| Compound | Symmetry | Functional | Result |
|---|---|---|---|
| Ti14TaNb | Amm2 | r2SCAN meta-GGA | distance between nearest titanium atoms 2.63 Å; NN Ti–Nb separation 2.66 Å; NN Ti–Ta separation 2.83 Å |
| Na2Y(CO3)2(OH) | C2/c | r2SCAN+rVV10 | calculated bandgap 5.4 eV |